{"formula": "HfZrB4", "sg": "P6/mmm", "xc": "TPSS", "near-Fermi-level density of states (DOS, window half-width ≈ 0.2 eV) [states/eV per atom]": 0.096}
{"formula": "sodium thallium telluride NaTlTe₂", "sg": "P-6m2", "xc": "PBEsol", "near-Fermi-level density of states (DOS, window half-width ≈ 0.2 eV) [states/eV per atom]": 0.194, "average v_F [10⁵ m/s]": 3.905}